{"formula": "monoclinic Ga₂O₃", "case": "Cl_O center, +1 charged defect at the 3-coordinated O site linking two Ga-centered octahedra", "xc": "DFT (PBEsol)", "distance between Cl and its nearest Ga neighbour [Å]": 2.28, "spring constant for stretching between chlorine and the closest gallium atom [eV/Å²]": 5.0, "Cl–Ga distance (2nd to 3rd nearest Ga atoms) [Å]": 2.38, "Cl–Ga stretching force constant for the 2nd to 3rd nearest Ga atoms [eV/Å²]": 3.1}